First-principles data

r²SCAN-L run on GeNbNi(001) surface [I4/mmm], 6.4 Å thick film (remark: doubtful: it includes the strain energy of another functional's geometry) finished: surface formation energy = 1.94 J/m²
SCAN run on Hf3MgN4 [Pm-3m] finished: density of states within about 0.4 eV of the Fermi energy = 0.165 states/eV per atom
r²SCAN+rVV10 run on Si3Ta5 [Fmmm], substitutional Co on the Si site (site 1 of 3), on 1 of 12 sublattice sites finished: density of states within about 0.4 eV of the Fermi energy = 0.388 states/eV per atom
HSE06 run on K2Mg2O7Si2(10-10) surface [P-31m], 8.8 Å thick film finished: average nearest-neighbor distance = 1.842 Å, geometric slab thickness excluding atomic radii = 8.232 Å, shortest interatomic contact = 1.620 Å
r²SCAN+SOC run on La2RuN3 [Immm], neutral N vacancy (next to 2 Ru), 30-atom cell finished: density of states within about 0.4 eV of the Fermi energy = 0.518 states/eV per atom
r²SCAN+rVV10 run on CdMg2Te6Zn3 [P1], substitutional In on the Mg site (site 2 of 2), on 1 of 4 sublattice sites (remark: doubtful: it includes the strain energy of another functional's geometry) finished: ΔE_sub = 2.07 eV
r2SCAN run on Ca3Ga4Mg2 [C2/m] finished: atomic volume = 24.0 Å³/atom
HSE06 run on AgBS2(100) surface [P2_1], 13.0 Å thick film finished: theoretical smallest valence-to-conduction band gap at the same k-point = 2.427 eV
r2SCAN run on ScTa3Ru4 [P4/mmm] finished: atomic volume = 15.7 Å³/atom
r2SCAN run on Al2La5Ru3 [I2_13] finished: unit-cell parameter a = 9.950 Å
HSE06 run on Sc2GeO2 [I4/mmm] finished: theoretical energy band gap = 0.00 eV
r2SCAN run on ordered Cd0.25Hg0.5Zn0.25Te [P-4m2], neutral missing Te atom (next to 2 Cd and 2 Hg), 32 atoms per supercell finished: mean outward displacement of first-shell atoms from the defect site = -0.204 Å, largest displacement of a host atom = 0.924 Å
r2SCAN run on AgGaLa6(100) surface [I4/mmm], 8.0 Å thick film finished: surface formation energy = 0.72 J/m²
r²SCAN+rVV10 run on GeI2La2 [P-3m1], two-dimensional structure, number of layers: 2 finished: electron effective mass = 0.30 mₑ
r2SCAN run on Cs2F6Pb(11-20) surface [P-3m1], 6.4 Å thick film finished: surface formation energy = 0.29 J/m²
BEEF-vdW run on GeLa2Rh3 [P6_3/mmc], neutral missing Ge atom, 36-atom simulation cell, with respect to the elemental phases (remark: doubtful: it includes the strain energy of another functional's geometry) finished: ΔE_f = 2.28 eV
r²SCAN+D3(BJ) run on ordered In0.4Al0.6P0.4As0.6 [Cm], substitutional Be on the Al site (next to 1 As and 3 P), on 1 of 15 sublattice sites finished: ΔE_sub = 1.54 eV
MACE-MPA-0 (machine-learned potential) run on Br4FeLi2 [Cmmm], substitutional Cr on the Fe site, on 1 of 4 sublattice sites finished: ΔE_sub = -0.76 eV
PET-OMAD-S (machine-learned potential) run on Pd7Ti [I4/mmm] finished: bulk elastic modulus = 193 GPa
HSE06 run on CaGa3Al [I4mm], (100) surface, 6.5 Å film finished: density of states within about 0.2 eV of the Fermi energy = 0.386 states/eV per atom
r2SCAN run on AgSn2Sb [R-3m] finished: formation enthalpy = 0.13 eV per atom
HSE06 run on Ag3CuAl2 [P3m1], Ga substituting for Al (site 2 of 2), 1 in 8 finished: density of states within about 0.4 eV of the Fermi energy = 0.246 states/eV per atom
r2SCAN run on KTl4Br5 [Immm], Cl substituting for Br (site 1 of 3), 1 in 15 finished: ΔE_sub = -0.19 eV
HSE06 run on Al2AsGa4Sb5(100) surface [C2], 6.4 Å thick film finished: surface formation energy = 0.63 J/m²